r2SCAN+rVV10//rev-vdW-DF2 predicts that atomic O adsorbed on Ru(10-15) precovered with 1.2 dmpd per nm² (1.69 nm² cell, dmpd: 2,4-dimethylpentadienyl) (remark: the same calculation in rev-vdW-DF2 missed its lab check on clean surfaces; the clean surface's cell may differ in width) has an adsorption energy penalty vs. the clean surface (positive = weaker binding) of 0.00 eV.
r2SCAN+rVV10//rev-vdW-DF2 gives MoCp(CO)2(NO) adsorbed on Mo(110) precovered with 9.1 CO per nm² (1.75 nm² cell) (remark: the same calculation in rev-vdW-DF2 missed its lab check on clean surfaces; an adsorbed state may be short-lived; it may split as it lands) an adsorption energy penalty vs. the clean surface (positive = weaker binding) of 1.16 eV.
r2SCAN+rVV10//rev-vdW-DF2 gives H2 on the hfac-covered Rh(211) surface (2.2 hfac nm⁻²) (1.78 nm² cell, hfac: hexafluoroacetylacetonate) (remark: the same calculation in rev-vdW-DF2 missed its lab check on clean surfaces; it may split as it lands; the search may have missed a lower arrangement of the layer; the slab's lower magnetic state isn't used; the clean surface's cell may differ in width) an adsorption energy penalty vs. the clean surface (positive = weaker binding) of 0.26 eV.
rev-vdW-DF2 predicts that SiH3SiHSiH3 adsorbed on Co/Si-terminated CoSi(100) precovered with 1.3 iPr-amd per nm² (1.56 nm² cell, iPr-amd: N,N'-diisopropylacetamidinate) (remark: this method missed its lab check on clean surfaces; the clean surface's cell may differ in width) has an adsorption energy penalty vs. the clean surface (positive = weaker binding) of 0.87 eV.